With DFT-HSE06, we obtain for CdPdAu6 in I4/mmm a formation enthalpy of -0.16 eV per atom. Calculations on Tl<sub>4</sub>GeBi<sub>2</sub>S in I-42m with DFT-HSE06 yield a formation enthalpy of 0.15 eV per atom. With DFT (LDA), we obtain for ordered Sn<sub>0.375</sub>Ge<sub>0.25</sub>Si<sub>0.375</sub> in P3m1 a formation enthalpy of 0.17 eV per atom. Calculations on RbK₂AgO₂ in No. 139 with DFT-r2SCAN yield a formation enthalpy of -1.06 eV per atom. Calculations on BaSbO<sub>3</sub> in P-1 with DFT-PBEsol yield a formation enthalpy of -2.10 eV per atom. Calculations on AgSr2Br5 in C2/c with DFT (LDA) (remark: doubtful: it includes the strain energy of another functional's geometry) yield a formation enthalpy of -2.06 eV per atom. Calculations on Zr<sub>6</sub>Zn<sub>2</sub>P in P-62m with DFT-PBEsol yield a formation enthalpy of -0.52 eV per atom. With DFT-PBEsol, we obtain for ordered LiBaP<sub>0.5</sub>As<sub>0.5</sub> in P-6m2 a formation enthalpy of -0.97 eV per atom. Calculations on MnFe<sub>3</sub>Au<sub>2</sub>C<sub>2</sub> in Pm with rev-vdW-DF2 (remark: doubtful: it includes the strain energy of another functional's geometry) yield a formation enthalpy of 0.04 eV per atom. Calculations on NaAgGa<sub>2</sub>O<sub>4</sub> in R-3m (1/1 superlattice) with DFT-HSE06 (remark: doubtful: it includes the strain energy of another functional's geometry) yield a formation enthalpy of -1.46 eV per atom. Calculations on CaAg<sub>2</sub>TiS<sub>4</sub> in I-4 with OFR2 yield a formation enthalpy of -1.06 eV per atom. With r2SCAN+SOC, we obtain for Sc<sub>2</sub>RuIn in P4/mmm a formation enthalpy of -0.68 eV per atom. Calculations on Ti<sub>2</sub>TaRh<sub>3</sub> in P4/mmm with vdW-DF3-opt1 yield a formation enthalpy of -0.67 eV per atom. Calculations on FeMo<sub>3</sub>Al<sub>2</sub> in P3m1 with DFT-r2SCAN (remark: not the ground state) yield a formation enthalpy of -0.09 eV per atom. With DFT-r2SCAN, we obtain for Ag<sub>2</sub>HgGeSe<sub>3</sub>Te in Cm a formation enthalpy of -0.21 eV per atom. With r2SCAN+rVV10, we obtain for Ba2AlTaO6 in Fm-3m a formation enthalpy of -3.38 eV per atom.